- Lu5Pd2Sb (I4/mcm): DFT (r2SCAN) number of electrons per f.u. not assigned to any atom 0.10
- AuGa2Ti5 (I4/mcm): DFT (r2SCAN) number of electrons per f.u. not assigned to any atom 0.10
- hexagonal close-packed Lu: DFT (r2SCAN) number of electrons per f.u. not assigned to any atom 0.02
- HfTi3 (P63/mmc): DFT (r2SCAN) number of electrons per f.u. not assigned to any atom 0.07
- Hf2ScTi3 (P-62m): DFT (r2SCAN) number of electrons per f.u. not assigned to any atom 0.20
- RuZr2 (I4/mmm): DFT (r2SCAN) number of electrons per f.u. not assigned to any atom 0.11
- AuPt2Sr5 (I4/mcm): DFT (r2SCAN) number of electrons per f.u. not assigned to any atom 0.05
- Mg4ScZr2 (I4/mmm): DFT (r2SCAN) number of electrons per f.u. not assigned to any atom 0.12
- MgHf2Zr6 (P-6m2): DFT (r2SCAN) number of electrons per f.u. not assigned to any atom 0.36
- HfRh2Ti3 (P4mm): DFT (r2SCAN) number of electrons per f.u. not assigned to any atom 0.18
- Sc2Te (Pnma): DFT (r2SCAN) number of electrons per f.u. not assigned to any atom 0.08
- GaMoTi3 (Cmcm): DFT (r2SCAN) number of electrons per f.u. not assigned to any atom 0.16